First-principles data

* La2FePdO6 (R-3), (11-20) surface, 5.6 Å film: PBEsol (remark: not the ground state) surface energy 0.65 J/m2
* ScS (P63/mmc), (11-20) surface, 7.2 Å film: BEEF-vdW (remark: doubtful: it includes the strain energy of another functional's geometry) surface energy 1.11 J/m2
* Ca3N2 (C2/m), (100) surface, 4.9 Å film: HSE06 surface energy 0.93 J/m2
* L21 ScNi2Al(110) surface, film thickness 8.5 Å: PBEsol surface energy 1.66 J/m2
* AgHg2AlS4 (I-42m), (100) surface, 5.8 Å film: r²SCAN surface energy 0.42 J/m2
* tetragonal Ag8In(001) surface (I4/mmm), film thickness 6.2 Å: HSEsol (remark: doubtful: it includes the strain energy of another functional's geometry) surface energy 1.01 J/m2
* hexagonal TiCu2(10-10) surface (P6/mmm), film thickness 10.9 Å: EAM (force field) surface energy 1.65 J/m2
* orthorhombic Ru3Rh(100) surface (Imm2), film thickness 6.7 Å: PBEsol surface energy 3.60 J/m2
* orthorhombic TiCoAl4(010) surface (Amm2), film thickness 5.9 Å: MACE-MPA-0 (machine-learned potential) surface energy 1.50 J/m2
* trigonal Zr3RuRh2(10-10) surface (P-3m1), film thickness 11.9 Å: LDA (remark: doubtful: it includes the strain energy of another functional's geometry) surface energy 2.04 J/m2
* rhombohedral Pd2NiGe4(11-20) surface (R-3m), film thickness 9.6 Å: optPBE-vdW (remark: doubtful: it includes the strain energy of another functional's geometry) surface energy 0.94 J/m2
* hexagonal Sc2SnN(11-20) surface (P63/mmc), film thickness 4.9 Å: r2SCAN+SOC (remark: doubtful: it includes the strain energy of another functional's geometry) surface energy 1.52 J/m2
* tetragonal BaAg2BSe4(100) surface (I-42m), film thickness 17.0 Å: HSE06 (remark: doubtful: it includes the strain energy of another functional's geometry) surface energy 0.35 J/m2
* Cu2HgSiS2Se2 (Fmm2), (110) surface, 13.9 Å film: PBEsol surface energy 0.54 J/m2
* Ba2MgAu (R3m), (11-20) surface, 4.7 Å film: HSE06 (remark: doubtful: it includes the strain energy of another functional's geometry) surface energy 0.37 J/m2
* orthorhombic HgZn4S4Se(100) surface (Imm2), film thickness 3.9 Å: PET-OMAD-S (machine-learned potential) surface energy 0.34 J/m2
* Sc3GaO (Cmcm), (110) surface, 12.7 Å film: SevenNet-l3i5 (machine-learned potential) surface energy 0.85 J/m2
* orthorhombic IrPdGe2(100) surface (Pmn21), film thickness 3.6 Å: SevenNet-l3i5 (machine-learned potential) surface energy 0.74 J/m2
* tetragonal SrTe3(100) surface (P-421m), film thickness 11.6 Å: HISS (remark: doubtful: it includes the strain energy of another functional's geometry) surface energy 0.20 J/m2
* orthorhombic CrRu3(100) surface (Imm2), film thickness 4.0 Å: PBEsol surface energy 3.43 J/m2
* Zn3SSe2 (I-4m2), (100) surface, 7.8 Å film: HSE06 surface energy 0.38 J/m2
* tetragonal PtAu3(100) surface (I4/mmm), film thickness 4.1 Å: PBEsol surface energy 1.48 J/m2
* monoclinic V3W6Cr2(110) surface (C2/m), film thickness 12.7 Å: PBEsol surface energy 3.58 J/m2
* HfNi2As2 (P-3m1), (11-20) surface, 5.9 Å film: LDA (remark: doubtful: it includes the strain energy of another functional's geometry) surface energy 1.59 J/m2